Calculated properties

| formula | space group | case | experiment | method | result |
|---|---|---|---|---|---|
| half-Heusler RuVSb | - | - | - | DFT (r2SCAN) | mass density 8.39 g/cm3; atomisation energy per atom 4.82 eV atom⁻¹ |
| TaCrCo2As2 | I-42d | - | - | DFT (PBE) | mass density 9.18 g/cm3; energy relative to competing phases 56 meV atom⁻¹; atomisation energy per atom 4.95 eV atom⁻¹; D(E<sub>F</sub>) 0.55 per eV per atom |
| orthorhombic CoK<sub>2</sub>H<sub>7</sub> | Pmmn | treated as non-magnetic | - | DFT (r2SCAN) | mass density 1.84 g/cm3; atomisation energy per atom 2.50 eV atom⁻¹ |
| HSi2O3Cl | R3 | - | - | r2SCAN+rVV10 | mass density 1.99 g/cm3; energy relative to competing phases 34 meV atom⁻¹; atomisation energy per atom 5.30 eV atom⁻¹ |
| tetragonal ordered Ga<sub>0.25</sub>Al<sub>0.75</sub>As | P-4m2 | - | - | r2SCAN+rVV10 | mass density 4.12 g/cm3; energy relative to competing phases 2 meV atom⁻¹; atomisation energy per atom 3.88 eV atom⁻¹ |
| LiAlSi2O6 | C222 | - | LiAlSi2O6 (spodumene, C2/c): density 3.188 g/cm³ (298 K, X-ray) | r2SCAN+D4 | mass density 2.36 g/cm3 |
| MnWO5 | P-1, No. 2 | - | - | r2SCAN+U | mass density 7.22 g/cm3 |
| monoclinic Zr<sub>9</sub>O | C2/m | - | - | DFT (PBEsol) | mass density 6.77 g/cm3; D(E<sub>F</sub>) 0.95 per eV per atom |
| orthorhombic SrBrCl | Pnma | - | - | DFT (PBE) | mass density 3.97 g/cm3; energy relative to competing phases 7 meV atom⁻¹; atomisation energy per atom 3.81 eV atom⁻¹ |
| monoclinic Zr<sub>2</sub>K<sub>2</sub>S<sub>5</sub> | C2/m | - | - | r2SCAN+rVV10 | mass density 2.93 g/cm3; energy relative to competing phases 3 meV atom⁻¹; atomisation energy per atom 5.00 eV atom⁻¹ |
| cubic Sn<sub>2</sub>Cd<sub>3</sub>K<sub>2</sub> | I2<sub>1</sub>3 | treated as non-magnetic | - | DFT (r2SCAN) | mass density 4.15 g/cm3; atomisation energy per atom 1.70 eV atom⁻¹; D(E<sub>F</sub>) 0.16 per eV per atom |
| tetragonal SnZrLa | I4/mmm | - | - | DFT (PBE) | mass density 6.67 g/cm3; energy relative to competing phases 18 meV atom⁻¹; atomisation energy per atom 5.09 eV atom⁻¹; D(E<sub>F</sub>) 1.10 per eV per atom |
| monoclinic KAsSeS | Cm | - | - | rev-vdW-DF2 | mass density 3.34 g/cm3 |
| BaAl2Ge2 | P-3m1 | - | - | DFT (r2SCAN) | mass density 4.50 g/cm3; energy relative to competing phases 17 meV atom⁻¹; atomisation energy per atom 3.87 eV atom⁻¹; D(E<sub>F</sub>) 0.07 per eV per atom |
| YTa2Os3 | P4/mmm | - | - | DFT (r2SCAN) | mass density 16.17 g/cm3; energy relative to competing phases -27 meV atom⁻¹; atomisation energy per atom 7.77 eV atom⁻¹; D(E<sub>F</sub>) 0.27 per eV per atom |
| triclinic In<sub>7</sub>K<sub>3</sub>Cl<sub>10</sub> | P1 | - | - | DFT (PBEsol) | mass density 3.24 g/cm3 |
| monoclinic Li<sub>4</sub>SbS<sub>2</sub>Br<sub>3</sub> | C2/m | - | - | r2SCAN+D4 | mass density 3.61 g/cm3; energy relative to competing phases 30 meV atom⁻¹ |
| CoRh | P4/nmm | - | - | DFT (PBEsol) | mass density 11.12 g/cm3; D(E<sub>F</sub>) 1.28 per eV per atom |
| monoclinic PtNiNa<sub>4</sub>P<sub>4</sub> | C2/m | - | - | DFT (r2SCAN) | mass density 3.87 g/cm3; atomisation energy per atom 3.37 eV atom⁻¹ |
| delafossite AgAlO2 | R-3m | - | - | DFT (r2SCAN) | mass density 6.29 g/cm3; energy relative to competing phases -59 meV atom⁻¹; atomisation energy per atom 5.22 eV atom⁻¹ |
| hexagonal Cu<sub>3</sub>Pt<sub>9</sub>B<sub>5</sub> | P-62m | - | - | DFT (r2SCAN) | mass density 15.89 g/cm3; atomisation energy per atom 5.76 eV atom⁻¹; D(E<sub>F</sub>) 0.21 per eV per atom |
| monoclinic C<sub>5</sub>H<sub>7</sub>S<sub>2</sub>Cl | C2/c | - | - | r2SCAN+D4 | mass density 1.49 g/cm3; energy relative to competing phases 95 meV atom⁻¹ |
| tetragonal AgLaAs<sub>2</sub> | P4/nmm | - | - | DFT (r2SCAN) | mass density 7.26 g/cm3; atomisation energy per atom 4.06 eV atom⁻¹; D(E<sub>F</sub>) 0.207 per eV per atom |
| monoclinic Mg(SO<sub>3</sub>F)<sub>2</sub>·2H<sub>2</sub>O | P2<sub>1</sub>/c | - | - | r2SCAN+rVV10 | mass density 2.24 g/cm3; energy relative to competing phases 29 meV atom⁻¹; atomisation energy per atom 4.14 eV atom⁻¹ |
| monoclinic P<sub>14</sub>S<sub>6</sub> | Cm | - | - | r2SCAN+D4 | mass density 2.04 g/cm3 |
| monoclinic ordered Ge<sub>0.5</sub>Si<sub>0.5</sub>HCl<sub>3</sub> | Cm | - | - | r2SCAN+rVV10 | mass density 1.98 g/cm3; atomisation energy per atom 3.15 eV atom⁻¹ |
| tetragonal RbGeBr<sub>3</sub> (rubidium germanium bromide) | I4/mcm | - | - | r2SCAN+rVV10 | mass density 4.11 g/cm3; energy relative to competing phases 22 meV atom⁻¹; atomisation energy per atom 3.04 eV atom⁻¹ |
| Ni3Pt | P63/mmc | - | - | DFT (PBE) | mass density 12.62 g/cm3; energy relative to competing phases 28 meV atom⁻¹; atomisation energy per atom 5.00 eV atom⁻¹; D(E<sub>F</sub>) 2.02 per eV per atom |
| UNpWB6 | Pbam | - | - | DFT (r2SCAN) | mass density 12.24 g/cm3; atomisation energy per atom 6.68 eV atom⁻¹; D(E<sub>F</sub>) 0.352 per eV per atom |
| monoclinic Mn(HCO<sub>3</sub>)<sub>2</sub> (manganese bicarbonate) | C2/c | - | - | r2SCAN+U+rVV10 | mass density 2.99 g/cm3 |
| monoclinic In<sub>2</sub>Mn<sub>3</sub>O<sub>8</sub> | C2 | - | - | DFT (PBE) | mass density 5.75 g/cm3; energy relative to competing phases 27 meV atom⁻¹; atomisation energy per atom 4.78 eV atom⁻¹ |
| hexagonal IrW<sub>2</sub>C | P-6m2 | - | - | DFT (PBE) | mass density 18.33 g/cm3; energy relative to competing phases 53 meV atom⁻¹; atomisation energy per atom 8.17 eV atom⁻¹; D(E<sub>F</sub>) 0.40 per eV per atom |